Calculations on the band of the antisymmetric deformation of CH3 bonded to C (8 modes per cell) at the reacting site after the step SiH3(NiPr2) → SiH3* + NiPr2* on bare Ru(0001) (1.0 nm² cell) with rev-vdW-DF2 (remark: such values missed their lab check in r2SCAN+rVV10; the product may have lower forms) yield a harmonic freq. (intensity-weighted avg.) of 1417 cm⁻¹.
With transition-state theory on RPBE//r2SCAN+rVV10, we obtain for the reaction WCl5 → WCl4* + Cl* (dissociative adsorption) on uncovered monoclinic HfO<sub>2</sub>(-111) (1.31 nm² cell) (remark: r2SCAN+rVV10 missed its lab check on barriers) a base-10 logarithm of the rate constant (s⁻¹) at 100 °C, with the adsorbed state as the initial state of 6.8, a base-10 logarithm of the rate constant (s⁻¹) at 200 °C, with the adsorbed state as the initial state of 8.1, a base-10 logarithm of the rate constant (s⁻¹) at 300 °C, with the adsorbed state as the initial state of 8.8 and a base-10 logarithm of the rate constant (s⁻¹) at 400 °C, with the adsorbed state as the initial state of 9.4.
Calculations on *MoO<sub>2</sub>I<sub>2</sub> + *Al → *MoO<sub>2</sub>I + *AlI on Mo(111) with harmonic transition-state theory on rev-vdW-DF2 (remark: this method missed its lab check on barriers; a pose with a barely broken bond is lower; the barrier may be far too high, as the path may not begin at the reactant's lowest pose) yield a log10 of the backward rate constant in site⁻¹ s⁻¹ at 300 °C and unit coverages of 8.4.
With DFT-PBEsol, we obtain for F diffusion along the coincident-site Ir(111)/TaN(0001) heterointerface (Ta-terminated, WC-type TaN) (matched at 16:13 surface cells, rotated by 13.9°, TaN strained by 2.7% and 2.7%) (remark: the same calculation in r2SCAN missed its lab check; an idealized interface; metastable, as the host can rebuild around the defect) a segregation energy, E<sub>seg</sub>, with respect to the most stable bulk site in Ir (negative for attraction) of -4.11 eV.
With DFT-PBEsol, we obtain for Mo at the Al site of the Σ3 (112) symmetric tilt grain boundary about [1-10] in L1₂ Al<sub>3</sub>Sc (0.61 solute atoms per nm²) (remark: not checked against measurements) a segregation energy from the same sort of site in bulk Al<sub>3</sub>Sc (negative if bound) at the most stable site of -0.62 eV.
Calculations on a nearest-neighbor O<sub>C</sub>–Ti<sub>Si</sub> pair in 4H-SiC (No. 186) (in its lowest form at each charge) with DFT-HSE06 (remark: not checked against measurements) yield a change in defect formation energy at -1.5% volumetric strain under hydrostatic deformation, charge state +1, Fermi level at the VBM of 85 meV, a change in defect formation energy at +1.5% volumetric strain under hydrostatic deformation, charge state +1, Fermi level at the VBM of -85 meV, a change in defect formation energy at -2% biaxial strain in the (001) plane for charge state +1, with the Fermi level at the VBM of 430 meV, a change in defect formation energy at +2% biaxial strain in the (001) plane for charge state +1, with the Fermi level at the VBM of -287 meV, a change in defect formation energy at -1% strain under uniaxial stress along [100] for charge state +1, most favorable orientation, Fermi level at the VBM of 107 meV and a change in defect formation energy at +1% strain under uniaxial stress along [100] for charge state +1, most favorable orientation, Fermi level at the VBM of -54 meV.
Calculations on I bound to the Si vacancy in rhodium silicide (RhSi) (No. 62) with RPBE on rescaled r2SCAN geometries (remark: not checked against measurements; the lowest interstitial has a host atom off its site, which may take a high barrier to reach; the small cell strains the interstitial, raising its energy) yield a log10 of the vacancy concentration per host atom required to trap 50% of the I at 100 °C of -65.9, a log10 of the vacancy concentration per host atom required to trap 50% of the I at 400 °C of -36.4 and a log10 of the vacancy concentration per host atom required to trap 50% of the I at 800 °C of -22.7.
Calculations on the ligand transfer F* + SiF2Cl2 → Cl* + SiF3Cl, which hands Cl to a top La atom (originally bonded to 9 F) on LaF<sub>3</sub> (0001) (1.33 nm² cell) with RPBE//r2SCAN+rVV10 (remark: not checked against measurements) yield an E<sub>ads</sub> before reaction (negative = bound) of 0.42 eV.
Calculations on Ga on Mg's site next to Sc on Mg's site in MgO (Fm-3m) (charge -1, spin 1/2, about C2v symmetry, nucleus: Sc with 6 O at 2.15 to 2.32 Å, part of the defect and with the most spin) with DD-PBE0 on HSE06 geometries (remark: transition-metal guests' couplings missed their lab check; the orbital term is left out, and may be large) yield a Fermi contact hyperfine coupling of ⁴⁵Sc of -101 MHz and an axial anisotropic part b of the scandium-45 hyperfine tensor (A∥ = a + 2b) of -36.3 MHz.
Calculations on a nearest-neighbor Zn<sub>Ga</sub>–V<sub>Ga</sub> pair in indium gallium zinc oxide (InGaZnO<sub>4</sub>) (No. 10) (with its cations ordered, net spin 4 μB at charge +2 and 3 μB at charge +1) with HISS (remark: the same atoms are lower as another defect; this method missed its lab check) yield an E(+2/+1) - E<sub>VBM</sub> of 0.68 eV and an E<sub>CBM</sub> - E(+2/+1) of 3.37 eV.
With HSE06 on r2SCAN+rVV10 geometries, we obtain for ZB AlN containing 12.5% beryllium and 12.5% hafnium (cation basis) (stress-free, one quasi-random Al36Be6Hf6N48 cell) (remark: not checked against measurements) a total energy difference with respect to the wurtzite phase of 49.6 meV per formula unit.
Calculations on solid Ga(C13H25N2)(Me)2 (C13H25N2 has SMILES CC(=CC(C)=NC(C)(C)C)[N-]C(C)(C)C) (molecular crystal, space group Fdd2, 2 formula units per primitive cell, hypothetical packing copied from the Al analogue) with r2SCAN-D4//rev-vdW-DF2 (remark: the same calculation in rev-vdW-DF2 missed its lab check on differences between like compounds) yield a sublimation energy at 0 K without ZPE of 103.3 kJ/mol, a ΔH<sub>sub</sub>(298 K) estimated as ΔE<sub>static</sub> − 2RT of 98.4 kJ/mol and a D4 dispersion correction to the static sublimation energy of 70.0 kJ/mol.
With DD-RSH-CAM, we obtain for the point defect C<sub>Al</sub> in ordered AlSb<sub>0.75</sub>As<sub>0.25</sub> (No. 215) (an ordered alloy) (remark: this method missed its lab check on levels) a ZPL energy for hole capture by the 0 charge state of 0.78 eV, a d<sub>FC</sub> (hole capture, initial charge state 0) of 0.16 eV, a mean phonon energy ħω for hole capture at q = 0 of 27 meV, a lower limit on the Huang–Rhys factor for hole capture by a center of charge 0 of 5.8, a classical nonradiative hole-trapping barrier (defect charge 0 before capture) of 0.64 eV and a PL peak position for radiative hole capture by the 0 charge state of 0.63 eV.
With r2SCAN+rVV10, we obtain for the (0001) surface of α (corundum, R-3c) Ga2O3 (with water at a chemical potential of -1.0 eV from a free molecule's energy at 0 K, lowest termination found) (remark: not checked against measurements) a θ<sub>H2O</sub> of 9.3 H2O per nm².
Calculations on a B atom (in BCl2; bonded to 2 Cl, and to N of the surface) of reacted BCl3 (split into BCl2 (on N) and Cl (on Si)) on bare (10-10) face of beta-Si<sub>3</sub>N<sub>4</sub> (coverage 0.76 per nm²) with HSE06 ΔSCF on r2SCAN+rVV10 geometries (remark: not checked against measurements; other products may be lower; less sure, as electrons probably drifted into a level that the hole pulls down) yield a B 1s core-level shift with respect to B bound to 3 Cl atoms in gaseous BCl<sub>3</sub> of -2.16 eV.
Calculations on Se_Ge at a Lomer edge dislocation in Ge (No. 227) (Burgers vector 1/2⟨110⟩, line along ⟨110⟩, glide plane (001), core structure: 5/7 ring, one defect per 16.1 Å of line) with DFT-r2SCAN (remark: this method missed its lab check in Si; may be much too strong, as the cell's other dislocations add to the shear; the crystal between the cell's cores is strongly sheared) yield a dislocation binding energy of the defect with charge 0, positive if attractive of 1.30 eV.
With DFT-HSE06, we obtain for an O vacancy with 2 N in place of 2 O beside it near the interface of Al2O3 on Si(001) (0.2 Å into the amorphous Al2O3 from interface 1, the upper (001) face of Si against Al2O3) (remark: one site in one model; its rebonding leaves an atom further out short of a bond) a net spin polarization N↑ − N↓ in charge state -1 of 1 μ_B and a highest Hirshfeld atomic spin density, on Si, q = -1 of 0.48 μ_B.
Calculations on Al(CH<sub>3</sub>)<sub>3</sub>* → Al(CH<sub>3</sub>)<sub>2</sub>* + CH<sub>3</sub>* on Ru-precovered, Al-terminated RuAl(100) (22.3 Ru/nm²) (1.07 nm² cell) with rev-vdW-DF2 (remark: this method missed its lab check on clean surfaces' barriers; the program warned about an electronic state; an adsorbed state may be short-lived; the surface itself rearranges; the layer rearranges into a lower form than its reference; the layer has a lower arrangement that the search missed; the layer is metastable; no saddle was found on the path) yield a proposed-path E<sub>max</sub> relative to infinitely separated product adsorbates of 0.72 eV.
Calculations on C on Al's site in AlSb (F-43m) (charge -1, no free-carrier scattering, 1e20 defects/cm³) with r2SCAN + T-matrix and Boltzmann transport (remark: this method missed its lab check on dopants that give free carriers) yield a mean inverse phonon lifetime at 0.5 THz from the defect mass difference alone of 0.0010 ns⁻¹, a mean inverse phonon lifetime at 1 THz from the defect mass difference alone of 0.019 ns⁻¹, a mean inverse phonon lifetime at 1.5 THz from the defect mass difference alone of 0.18 ns⁻¹, a mean inverse phonon lifetime at 2 THz from the defect mass difference alone of 0.98 ns⁻¹ and a mean inverse phonon lifetime at 3 THz from the defect mass difference alone of 1.6 ns⁻¹.
With ωB97M-V//ωB97X-D3(BJ), we obtain for the gas-phase dissociation CoF(iPr-amd)⁺ → Co(iPr-amd)⁺ + F (iPr-amd: N,N'-diisopropylacetamidinato) (remark: not checked against measurements; a ground state's spin is unsure) an E<sub>diss</sub> at 0 K of 3.86 eV.
With r2SCAN ΔSCF on HSE06 geometries, we obtain for an O atom (bonded to 3 Al at 1.75 to 1.89 Å; 4.4 Å from the defect's centre; 1.0 Å into the amorphous Al2O3 from the interface) at an O vacancy (charge +2; 1.0 Å into the amorphous Al2O3 from the interface) in a stack of a-Al<sub>2</sub>O<sub>3</sub> on (-201)-oriented β-Ga<sub>2</sub>O<sub>3</sub> (remark: atoms' shifts narrowly missed their lab check; one small model of the interface; the glass has partly ordered) an O 1s CLS vs. the same atom with the defect absent of 1.43 eV.
With DFT-r2SCAN, we obtain for B on Si's site with added H near the interface of SiO2 on Si(001) (model 3) (7.7 Å into the Si from interface 1) (remark: one site in one model; one charge is only metastable; the passivant doesn't stay bonded at the defect; its depth differs with its charge; the same calculation in HSE06 missed its lab check) a (-1/-2) charge transition level above the Si VBM of 1.32 eV.
With RPBE on r2SCAN geometries, we obtain for vacancy-mediated Na diffusion in Ag (No. 225) (on Ag's site, paired with a vacancy of Ag) (remark: the same calculation in r2SCAN missed its lab check on differences between solutes) an E<sub>a</sub> for diffusion, equilibrium c<sub>v</sub> of 1.06 eV and an extrinsic diffusion activation energy (fixed vacancy concentration) of 0.42 eV.
Calculations on *Al(CH<sub>3</sub>)Cl<sub>2</sub> → *Al(CH<sub>3</sub>)Cl + *Cl over Rh(100) with rev-vdW-DF2 yield a transition-state Al–Cl bond length for the bond being broken of 2.64 Å, an absolute value of the transition-state imaginary frequency, frozen slab of 78 cm⁻¹, a q<sub>ads</sub>(TS), net Bader charge of 0.25 e and an E<sub>ZPE</sub>(TS) − E<sub>ZPE</sub>(IS) of -0.01 eV.
Calculations on an O atom (bonded to 1 In, 1 Ga and 1 Zn; 3.05 Å from the defect) at interstitial H (charge -1; as H on metal; nearest metals In at 1.8 Å, In at 2.1 Å, Zn at 2.2 Å, Zn at 2.4 Å and Zn at 3.2 Å) in In-Ga-Zn oxide (amorphous, 1:1:4 metal atomic ratio) with LAK on r2SCAN geometries (remark: such values missed their lab check; a learned potential made the glass; usually not the lowest form at this charge) yield an oxygen-17 quadrupolar coupling C_Q of 4.79 MHz.
Calculations on gaseous SbCl3(NMe3) (name: trichloro(trimethylamine)antimony) with CCSD(T)//ωB97X-D3(BJ) (remark: not checked against measurements) yield a vertical ionization energy of 9.12 eV, an IP_ad (cation is a complex of weakly interacting fragments) of 7.91 eV, an adiabatic electron affinity E<sub>ea</sub> of 1.45 eV and a VDE (anion) of 3.37 eV.
With a collision-limit estimate on CCSD(T)//PBE0-D3(BJ), we obtain for the gas-phase reaction Hf(NMe2)3(Me-amd) → Hf(NMe2)3 + Me-amd (Me-amd: N,N'-dimethylacetamidinato) (remark: not checked against measurements; the program warned about an electronic state) an upper limit of log10 k∞ (k∞ in s⁻¹) at 200 °C of -32.8, an upper limit of log10 k∞ (k∞ in s⁻¹) at 300 °C of -23.6 and an upper limit of log10 k∞ (k∞ in s⁻¹) at 400 °C of -17.1.
Calculations on a nearest-neighbor C<sub>O</sub>–N<sub>O</sub> pair in monoclinic ZrO<sub>2</sub> (No. 14) (charge 0, spin 1/2, on the O site with 4 Zr at a mean 2.21 Å and the O site with 3 Zr at a mean 2.09 Å, about C1 symmetry, nucleus: Zr with 5 O at 2.05 to 2.20 Å, 1 N at 2.11 Å and 1 C at 2.17 Å, 2.11 Å from the atom with the most spin) with DD-PBE0 on HSE06 geometries (remark: this charge is never the stable one; the sign means little, as η is near 1) yield an e²qQ/h (⁹¹Zr) of -27.3 MHz.
With DFT-PBEsol, we obtain for the band of the antisymmetric Si-C stretch of C bonded to four Si (mixed with the rock of SiH3 bonded to C; the lower in wavenumber of 2 such; 2 modes per cell) at the reacting site after the step Si2H6(g) → SiH3* + SiH3* (at the two atoms of one dimer (bare Si and bare C)) on otherwise H-passivated Si(001)-(2×1) surface (2.4 nm² cell) (remark: the product may have lower forms; less sure, as it couples to atoms that were held) a harmonic freq. (intensity-weighted avg.) of 519 cm⁻¹.
Calculations on a nearest-neighbor La<sub>Hf</sub>–V<sub>O</sub> pair in ordered Hf<sub>0.5</sub>Zr<sub>0.5</sub>O<sub>2</sub> (No. 7) (polar orthorhombic phase, Hf and Zr in alternate (001) planes, charge 0, spin 1/2, on the O site with 2 Hf and 1 Zr at a mean 2.11 Å, about C1 symmetry, nucleus: O with 2 Hf at 2.12 to 2.24 Å and 2 Zr at 2.15 to 2.20 Å, 2.2 Å from the atom with the most spin) with r2SCAN on HSE06 geometries (remark: in a test radical the isotropic part was over 25% off the all-electron value) yield a ¹⁷O isotropic hyperfine coupling constant of -11.2 MHz and an axial component of the ¹⁷O hyperfine tensor, (A∥ − A<sub>iso</sub>)/2 of -1.53 MHz.
With r2SCAN+rVV10, we obtain for the reaction Mn(Me2amd)* + Cl* + H(Me2amd)(g) → Mn(Me2amd)2* + HCl(g) (Me2amd = N,N'-dimethylacetamidinate) at a top Mn atom (originally bonded to 5 Cl) on MnCl2(10-14) (1.58 nm² cell) (remark: not checked against measurements) a reaction energy of the ligand uptake step of 0.55 eV.
Calculations on the gas-phase dissociative electron attachment e⁻ + Ru(vtms)(CO)4 → Ru(CO)4⁻ + SiMe3(vinyl) (vtms: vinyltrimethylsilane) with B2GP-PLYP-D3(BJ)//ωB97X-D3(BJ) (remark: not checked against measurements) yield a thermochemical onset at 0 K of -0.58 eV.